Calculated properties

We ran SCAN on cubic GaLu₂Mg(110) surface (space group Fm3̄m) (10.0 Å thick film) and found that its density of states within about 0.2 eV of the Fermi level is 0.563 states/eV per atom.

We ran DFT (LDA) on cubic FeMn(110) surface (space group Pm3̄m) (5.8 Å thick film) (remark: doubtful) and found that its density of states within about 0.2 eV of the Fermi level is 1.700 states/eV per atom, its spin polarisation near the Fermi level is 53.64 % and its largest spin moment on one atom is 2.390 μB.

We ran DFT-PBEsol on rhombohedral CoRu(112̄0) surface (space group R3̄m) (6.5 Å thick film) (remark: not the ground state) and found that its density of states within about 0.2 eV of the Fermi level is 1.438 states/eV per atom, its spin polarisation near the Fermi level is -17.12 % and its largest spin moment on one atom is 1.511 μB.

We ran RPBE on the (110) surface of Li3Mg2 (space group C2/m) (9.1 Å film) (remark: doubtful) and found that its density of states within about 0.2 eV of the Fermi level is 0.522 states/eV per atom.

We ran DFT (LDA) on L12 Ni₃Mn (space group Pm3̄m) and found that its density of states within about 0.2 eV of the Fermi level is 1.013 states/eV per atom, its spin polarisation near the Fermi level is -7.37 % and its largest spin moment on one atom is 3.432 μB. Measurements on it find an ordered moment of 3.2 μB (for Mn, ordered alloy).

When orthorhombic SnCu₂Ag(100) surface (space group Pmn2₁) (6.7 Å thick film) is calculated with DFT-PBEsol, the density of states within about 0.2 eV of the Fermi level is 0.383 states/eV per atom.

We ran PBE+D3(BJ) on a sheet of InGaO2 (space group P3m1) (4 layers) and found that its density of states within about 0.2 eV of the Fermi level is 0.125 states/eV per atom.

When orthorhombic Al₂Mg(010) surface (space group Cmmm) (12.6 Å thick film) is calculated with DFT (LDA), the density of states within about 0.2 eV of the Fermi level is 0.488 states/eV per atom.

We ran DFT-PBE on orthorhombic HfTi₂CN₂ (space group Imm2) and found that its density of states within about 0.2 eV of the Fermi level is 0.358 states/eV per atom.

We ran DFT-PBEsol on PbCdTe2 (space group R-3m) and found that its density of states within about 0.2 eV of the Fermi level is 0.137 states/eV per atom, its mean Fermi velocity is 5.376 10⁵ m/s, its shear modulus (Hill average) is 20.85 GPa, its Young's modulus (Hill average) is 54.82 GPa, its elastic constant C11 is 75.13 GPa and its elastic constant C12 is 34.54 GPa.

We ran DFT-PBEsol on tetragonal Zr₂CN(100) surface (space group P4/nmm) (6.5 Å thick film) and found that its density of states within about 0.2 eV of the Fermi level is 0.462 states/eV per atom.

When beta-cobalt(111) surface (15.9 Å thick film) is calculated with RPBE (remark: doubtful), the density of states within about 0.2 eV of the Fermi level is 2.417 states/eV per atom.

We ran DFT (LDA) on fluorite-type cobalt disilicide(111) surface (12.3 Å thick film) and found that its density of states within about 0.2 eV of the Fermi level is 0.521 states/eV per atom.

We ran DFT-PBEsol on SnGe (space group Pmma) and found that its density of states within about 0.2 eV of the Fermi level is 0.099 states/eV per atom.

We ran DFT-PBE on trigonal PdNi(101̄0) surface (space group P3̄m1) (7.0 Å thick film) and found that its density of states within about 0.2 eV of the Fermi level is 1.702 states/eV per atom, its spin polarisation near the Fermi level is -70.81 % and its largest spin moment on one atom is 0.831 μB.

We ran DFT-PBE on tetragonal BiInCuZr(100) surface (space group P4/nmm) (8.4 Å thick film) and found that its density of states within about 0.2 eV of the Fermi level is 0.618 states/eV per atom.

When rhombohedral antimony(0001) surface (11.0 Å thick film) is calculated with WC, the density of states within about 0.2 eV of the Fermi level is 0.069 states/eV per atom.

We ran MS2 on a sheet of 3R-TaS2 (space group R3m) (1 layer) and found that its density of states within about 0.2 eV of the Fermi level is 0.784 states/eV per atom.

We ran PBEsol+D3(BJ) on trigonal Ga₂NAs (space group P3m1) and found that its density of states within about 0.2 eV of the Fermi level is 0.119 states/eV per atom.

We ran DFT (LDA) on the (100) surface of CoNiSi2 (space group P21) (13.2 Å film) and found that its density of states within about 0.2 eV of the Fermi level is 0.336 states/eV per atom.

We ran DFT-PBE on tetragonal LiInO(110) surface (space group P4/mmm) (6.2 Å thick film) and found that its density of states within about 0.2 eV of the Fermi level is 0.184 states/eV per atom.

When a (110) surface slab of FeRh (iron rhodium) (approx. thickness 10 Å, Mn instead of the outermost Fe) is calculated with DFT-PBEsol, the density of states within about 0.2 eV of the Fermi level is 1.022 states/eV per atom, the spin polarisation near the Fermi level is -23.44 % and the largest spin moment on one atom is 3.733 μB.

We ran optB88-vdW on monoclinic Ru₄HfSrSi₄(010) surface (space group C2/m) (6.2 Å thick film) and found that its density of states within about 0.2 eV of the Fermi level is 0.635 states/eV per atom.

We ran DFT-PBE on the (112̄0) face of hexagonal BaSi₂ (barium disilicide) (space group P6/mmm) (12.3 Å thick film) and found that its density of states within about 0.2 eV of the Fermi level is 0.352 states/eV per atom.

When orthorhombic TiSiGe(110) surface (space group F222) (6.3 Å thick film) is calculated with DFT-PBE, the density of states within about 0.2 eV of the Fermi level is 0.495 states/eV per atom.

When monoclinic Ga₄Ni₃(001) surface (space group C2/m) (9.1 Å thick film) is calculated with DFT-PBE, the density of states within about 0.2 eV of the Fermi level is 0.531 states/eV per atom.

When an atomically thin sheet of tetragonal NiBNBi (space group P4/nmm) (1 monolayer) is calculated with DFT (LDA) (remark: doubtful: the k-mesh, or the interpolation on it, may be too coarse), the density of states within about 0.2 eV of the Fermi level is 0.255 states/eV per atom.

When the (010) face of orthorhombic NiSi (nickel monosilicide) (space group Pmmn) (8.1 Å thick film) is calculated with BLYP, the density of states within about 0.2 eV of the Fermi level is 0.330 states/eV per atom.

When B27 iron monoboride(001) surface (7.9 Å thick film) is calculated with DFT-PBE, the density of states within about 0.2 eV of the Fermi level is 0.651 states/eV per atom, the spin polarisation near the Fermi level is -38.80 % and the largest spin moment on one atom is 1.896 μB.

We ran DFT-PBE on monoclinic Al₆Ag(100) surface (space group C2/m) (13.0 Å thick film) and found that its density of states within about 0.2 eV of the Fermi level is 0.434 states/eV per atom.

We ran DFT-PBE on Ge3C (space group P3m1) and found that its density of states within about 0.2 eV of the Fermi level is 0.138 states/eV per atom.

We ran DFT-r2SCAN on monoclinic Al₅Cu₃Ru₂ (space group C2/m) and found that its density of states within about 0.2 eV of the Fermi level is 0.364 states/eV per atom.